Simulation summary

[r2SCAN] FeMn₃Al₄ (space group P4/mmm, #123): energy of formation = -0.26 eV/atom
[optB86b-vdW] Sn₂PtS₃Te₃ (space group P3m1, #156): energy of formation = -0.30 eV/atom
[PBEsol] Pd3In2 (space group P-3m1): energy of formation = -0.37 eV/atom
[MACE-MPA-0 (machine-learned potential)] SrInSnH (space group P3m1, #156): energy of formation = -0.39 eV/atom
[HSE06] Pd₅Hf (space group Cmmm, #65): energy of formation = -0.78 eV/atom
[AM05] Sr₄MgAg (space group P4/mmm, #123): energy of formation = -0.07 eV/atom
[optPBE-vdW] LiBGeO₄ (space group I4̄, #82): energy of formation = -2.26 eV/atom
[vdW-DF-cx] Ag2Au2Al (space group C2/m) (remark: doubtful: it includes the strain energy of another functional's geometry): energy of formation = -0.18 eV/atom
[HSE06] Zr₂InAl (space group Cmmm, #65) (remark: doubtful: it includes the strain energy of another functional's geometry): energy of formation = -0.43 eV/atom
[PET-MAD-S 1.6 (machine-learned potential)] ZrGa2Ge (space group P4/mmm) (remark: doubtful: it relaxed to a cell whose proportions differ from the given one's by over 8%): energy of formation = -0.39 eV/atom
[PET-OMat-S (machine-learned potential)] InGa₃P₂As₂ (space group R3m, #160): energy of formation = -0.30 eV/atom
[LAK] Ti₄ZnPd (space group Cmmm, #65) (remark: doubtful: it includes the strain energy of another functional's geometry): energy of formation = -0.26 eV/atom
[PET-OMat-S (machine-learned potential)] Rb₂KInIBr₃ (space group Pm, #6): energy of formation = -1.53 eV/atom
[LDA] FeTeSe (space group Pmn21) (remark: doubtful: it includes the strain energy of another functional's geometry): energy of formation = -0.39 eV/atom
[r2SCAN] TiSiC₂ (space group Pmn2₁, #31): energy of formation = -0.25 eV/atom
[AM05] Y₃CuAl₃Ge₂ (space group P6̄2m, #189): energy of formation = -0.70 eV/atom